DFT results

Task: estimate the HSE result for In2Cr3O12 in Pbcn.
Answer: calculated band gap 3.88 eV

Q: What does r²SCAN give for a N interstitial (N_i) in Ti20Ga7Sn8 in Cmcm?
A: The binding energy of one added N atom is 4.13 eV, the volume that one added N atom takes up is -1.2 Å³ and the change of the cell's net moment with one N atom added is 0.00 μB.

Task: estimate the HSE result for InTaN2 in Pbca.
Answer: calculated least direct gap 1.33 eV and calculated band gap with spin-orbit coupling 1.26 eV

Q: What does r2SCAN+rVV10 give for TaNi2Se2 in Pnma?
A: The bulk modulus is 61 GPa.

Q: What does r²SCAN give for SrSn5As4 in P2/m?
A: The shear modulus is 31 GPa and the Young's modulus is 76 GPa.

Q: What does HSE give for Gd2Pd2O7 in Fd-3m?
A: The volume is 12.0 Å³/atom.

Task: estimate the r²SCAN result for Ca4Y7Bi4NbS8 in P3m1.
Answer: density 5.53 g/cm³, energy above competing phases 156 meV/atom, cohesive energy 4.92 eV/atom and states at Fermi level 0.28 per eV per atom

Task: estimate the r2SCAN+U ΔSCF result for Li2SrBr4 in Imma.
Answer: Stokes shift of Eu²⁺ 0.36 eV

Task: estimate the r²SCAN result for RaHfS3 in I4/mcm.
Answer: electronic permittivity by r2SCAN 7.77

Q: What does r2SCAN+rVV10 give for the K2MgCl4(210) surface in Fd-3m?
A: The surface energy is 0.31 J/m2.

Q: What does HSE give for Tl4Au6Se5 in P31m?
A: The calculated band gap is 1.29 eV.

Task: estimate the HSE result for WTeSe in P-6m2.
Answer: calculated least direct gap 0.89 eV and calculated band gap with spin-orbit coupling 0.57 eV